Calculated properties

According to PBEsol, orthorhombic Ti5TaCo6 intermetallic [Cmmm, No. 65] has a formation energy of -0.36 eV per atom. According to HSE06, orthorhombic In3Ga3PSb5 [Pmm2, No. 25] (remark: doubtful: it includes the strain energy of another functional's geometry) has a formation energy of 0.04 eV per atom. According to LDA, rhombohedral cadmium tin telluride (Cd4SnTe5) [R-3m, No. 166] (remark: doubtful: it includes the strain energy of another functional's geometry) has a formation energy of -0.26 eV per atom. At the r2SCAN level, orthorhombic Ti2RhNiAg2Al2 [Fmm2, No. 42] shows a formation energy of -0.33 eV per atom. At the PET-OMat-S (machine-learned potential) level, tetragonal TaNbW4Mo2 intermetallic [P-4m2, No. 115] shows a formation energy of -0.09 eV per atom. According to WC, monoclinic lead mercury tin sulfide (Pb2HgSn3S6) [C2/m, No. 12] has a formation energy of -0.53 eV per atom. At the MACE-MPA-0 (machine-learned potential) level, tetragonal Lu2SbO2 [I4/mmm, No. 139] shows a formation energy of -2.85 eV per atom. According to vdW-DF3-opt1, tetragonal AuIn3P2Te2 [P-4m2, No. 115] (remark: doubtful: it includes the strain energy of another functional's geometry) has a formation energy of -0.14 eV per atom. According to OFR2, tetragonal U2RhCd8 intermetallic [P4/mmm, No. 123] (remark: doubtful: it includes the strain energy of another functional's geometry) has a formation energy of 0.20 eV per atom. According to PBEsol, tetragonal VRu3 intermetallic [I4/mmm, No. 139] has a formation energy of -0.05 eV per atom. At the r2SCAN level, tetragonal gold copper tin telluride (Au2CuSnTe4) [I-42m, No. 121] shows a formation energy of -0.12 eV per atom. At the r2SCAN level, tetragonal zirconium platinum silicide (ZrPt2Si3) [I4/mmm, No. 139] shows a formation energy of -0.79 eV per atom. According to r2SCAN, orthorhombic platinum selenide (Pt2Se3) [Cmcm, No. 63] (remark: doubtful: it includes the strain energy of another functional's geometry) has a formation energy of -0.27 eV per atom. At the OFR2 level, tetragonal Ti4NiAg intermetallic [P4/mmm, No. 123] (remark: doubtful: it includes the strain energy of another functional's geometry) shows a formation energy of -0.18 eV per atom. According to SCAN, BaSrIn2Sb2 [P-3m1] (remark: doubtful: it includes the strain energy of another functional's geometry) has a formation energy of -0.77 eV per atom. According to r2SCAN, tetragonal Ge2Hg2STe3 [P4/mmm, No. 123] has a formation energy of -0.03 eV per atom. According to HSE06, rhombohedral niobium gallium carbide (Nb4GaC2) [R-3m, No. 166] has a formation energy of -0.63 eV per atom. According to AM05, Sr4ZnO5 [I4] (remark: doubtful: it includes the strain energy of another functional's geometry) has a formation energy of -2.48 eV per atom. According to HSE06, trigonal Sn5Ge10Si [P3m1, No. 156] (remark: doubtful: it includes the strain energy of another functional's geometry) has a formation energy of 0.09 eV per atom. At the r2SCAN level, rhombohedral chromium titanium zirconium nitride (CrTi5ZrN7) [R3m, No. 160] (remark: doubtful: it includes the strain energy of another functional's geometry) shows a formation energy of -1.77 eV per atom. According to RPA@r2SCAN, monoclinic IrTeBr [C2/m, No. 12] has a formation energy of -0.34 eV per atom. At the PBEsol level, rhombohedral Ge3Si3N8 [R3, No. 146] shows a formation energy of -0.65 eV per atom. At the PBEsol level, tetragonal scandium platinum silicide (ScPt2Si2) [I4/mmm, No. 139] shows a formation energy of -0.95 eV per atom. According to MACE-MPA-0 (machine-learned potential), monoclinic scandium chromium nitride (Sc3CrN4) [P2/c, No. 13] has a formation energy of -1.58 eV per atom. At the MS2 level, orthorhombic hafnium titanium nickel antimonide (HfTi2Ni4Sb4) [Ama2, No. 40] (remark: doubtful: it includes the strain energy of another functional's geometry) shows a formation energy of -0.60 eV per atom. According to PBEsol, triclinic copper silicofluoride (CuSiF6) [P-1, No. 2] has a formation energy of -2.51 eV per atom. According to HSE06, tetragonal Nb2Co3Al3 intermetallic [P4mm, No. 99] (remark: doubtful: it includes the strain energy of another functional's geometry) has a formation energy of -0.05 eV per atom. At the TPSS level, Hf2IrRhMn2Ga2 [P-4m2] (remark: doubtful: it includes the strain energy of another functional's geometry) shows a formation energy of -0.49 eV per atom. At the HSE06 level, tetragonal rhodium palladium nickel germanide (RhPdNi2Ge2) [P4mm, No. 99] (remark: doubtful: it includes the strain energy of another functional's geometry) shows a formation energy of -0.57 eV per atom. According to HSE06, GeSeS [P2/m] (remark: doubtful: it includes the strain energy of another functional's geometry) has a formation energy of 0.04 eV per atom. According to r2SCAN, tetragonal Tl2TaSBr5 [I4mm, No. 107] has a formation energy of -1.14 eV per atom. According to BEEF-vdW, Rb2GeCl4 [C2/m] has a formation energy of -1.62 eV per atom.